Computed values

Formula; System; Theory; Remark; Result
aqueous-phase water attack that cleaves the Si-O bond of a low-k carbon-doped oxide model (the Si(CH₃)₂F-OSiH₃ cluster); 3 further explicit waters, in pure water, associative path; r²SCAN-D4/SMD//B3LYP-D4; this method missed its lab check; "ΔG(INT1, adduct) at 25 °C relative to separated reactants 86.3 kJ mol⁻¹; relative Gibbs energy of the adduct INT2 (25 °C, separated reactants as zero) 87.0 kJ mol⁻¹"
cleavage of the Si–H bond in the Si(OSiH₃)₃–H cluster model of native silicon oxide by OH⁻ in aqueous solution; 3 further explicit waters, etchant at 1 mol/L, associative path; ωB97M-V/C-PCM//B3LYP-D4; this method missed its lab check; "ΔG(INT1, adduct) at 25 °C relative to separated reactants 3.1 kJ mol⁻¹; ΔG of the second intermediate vs. separated reactants (bond broken, new group bound to the center, 25 °C) 14.1 kJ mol⁻¹"
the aqueous cleavage of the Si-O bond of Si(OPO(OH)2)(OSiH3)2-OSiH3 (a cluster model of SiO2) by HF2⁻; 3 further explicit waters, etchant at 1 mol/L, associative path; r²SCAN-D4/SMD//B3LYP-D4; this method missed its lab check; ΔG(INT1, adduct) at 25 °C relative to separated reactants -12.9 kJ mol⁻¹
the aqueous cleavage of the Al-O bond of Al(OH)2(H2O)-OAl(OH)2(H2O) (a cluster model of Al2O3) by HO2⁻ (keeping its O-O bond); 3 further explicit waters, etchant at 1 mol/L, a path on which the metal first binds the new group; LC-ωPBE-D3(BJ)/SMD//B3LYP-D4; "this method missed its lab check; includes the metal's uptake of water; the metal may hold too few waters; forms with a further bridge, which can be much lower, were left out"; ΔG of the first intermediate (bond unbroken, new non-aqua ligand on the metal) vs. separated reactants at 25 °C -24.1 kJ mol⁻¹
aqueous-phase silicon–nitrogen bond hydrolysis assisted by H₃PO₄ in silicon nitride modeled as the Si(NH₂)F₂-NH₂ cluster; 3 further explicit waters, etchant at 1 mol/L, associative path; r²SCAN-D4/SMD//B3LYP-D4; this method missed its lab check; ΔG(INT1, adduct) at 25 °C relative to separated reactants -34.1 kJ mol⁻¹
cleavage of the Si–Si bond in the Si cluster model SiF₃-SiH(SiH₃)₂ by aqueous F⁻; 3 further explicit waters, etchant at 1 mol/L, associative path; LC-ωPBE-D3(BJ)/SMD//B3LYP-D4; this method missed its lab check; "ΔG(INT1, adduct) at 25 °C relative to separated reactants -22.1 kJ mol⁻¹; ΔG‡(TS2) with respect to the separated reactants for Si–O bond formation at 25 °C 1.0 kJ mol⁻¹; relative Gibbs energy of the adduct INT2 (25 °C, separated reactants as zero) -5.8 kJ mol⁻¹; TS3 Gibbs energy relative to the reactant asymptote, Si-Si bond rupture, 25 °C 52.6 kJ mol⁻¹; Gibbs free energy of intermediate 3 (bond cleaved, new group on the central atom) relative to the separated reactants at 25 °C 29.9 kJ mol⁻¹; relative free energy of the product complex (PC) at 25 °C, with the sum of the isolated reactants set to zero -110.1 kJ mol⁻¹"
reaction of the F⁻ anion with SiF₃–Ge(GeH₃)₃ (model compound for SiGe) that cleaves the Si–Ge linkage in water; 3 further explicit waters, etchant at 1 mol/L, associative path; ωB97M-V/SMD//B3LYP-D4; this method missed its lab check; "ΔG(INT1, adduct) at 25 °C relative to separated reactants -20.6 kJ mol⁻¹; ΔG‡(TS2) with respect to the separated reactants for Si–O bond formation at 25 °C -2.1 kJ mol⁻¹; relative Gibbs energy of the adduct INT2 (25 °C, separated reactants as zero) -16.5 kJ mol⁻¹; TS3 free energy vs. free reactants (Si-Ge bond rupture, 25 °C) 5.9 kJ mol⁻¹; Gibbs free energy of intermediate 3 (bond cleaved, new group on the central atom) relative to the separated reactants at 25 °C -5.1 kJ mol⁻¹; ΔG_TS4 relative to the sum of the isolated reactants (H transfer, T = 25 °C) -2.6 kJ mol⁻¹"